Simulation summary

Formula & Space group & Case & Functional & Remark & Result & expt. \\
\hline
full-Heusler AlCo2Cr & - & (110) face, 4.0 Å thick layer & PBEsol & - & work function 4.93 eV & - \\
3R-In2ZnS4 & - & - & PBE+D3(BJ) & - & computed widest gap near the Fermi level 0.303 eV; computed gap between filled and empty levels 0.303 eV & band gap 2.86 eV (300 K, direct, allowed, optical) \\
Ga5PAs2Sb2 & Cm, monoclinic & neutral As-on-Sb antisite (site 1 of 2), 30-atom supercell, referenced to the pure elements & PBE+D3(BJ) & doubtful: it includes the strain energy of another functional's geometry & formation energy -0.60 eV & - \\
NbWSe2Te2 & P3m1 & Br substituting for Te (site 1 of 4), 1 in 12 & PBE+D3(BJ) & - & substitution energy 0.20 eV & - \\
Na2CdSnS4 & I-42m & (001) surface, 6.6 Å film & PBE+D3(BJ) & - & electron affinity 5.76 eV & - \\
NiTiSi2 & Pmm2, orthorhombic & - & PBEsol & - & density of states within about 0.4 eV of the Fermi level 0.528 states/eV per atom & - \\
InAlN2 & P4/mmm, tetragonal & - & rVV10 & doubtful: it includes the strain energy of another functional's geometry & energy of mixing from AlN and InN in the Fm-3m structure 294.7 meV/atom & - \\
trirutile Ta2MgO6 & - & (001) face, 13.8 Å thick layer & PBEsol & - & mean distance to the nearest neighbour 1.928 Å; distance between the film's outermost nuclei 13.09 Å; shortest distance between two atoms 1.852 Å & - \\
Ga2AlIn3Se4Te2 & - & two-dimensional crystal & PBE+SOC & doubtful & ionization potential 5.08 eV & - \\
CsPbCl3 & R3m & - & HSE06 & - & computed band gap 2.67 eV & - \\
molybdomenite (PbSeO3) & - & two-dimensional crystal, number of layers: 2 & HSE06@PBE & - & ionization potential 6.76 eV & - \\
ZrHfO4 & P-4m2, tetragonal & - & r2SCAN & - & computed widest gap near the Fermi level 4.861 eV; computed gap between filled and empty levels 4.861 eV & - \\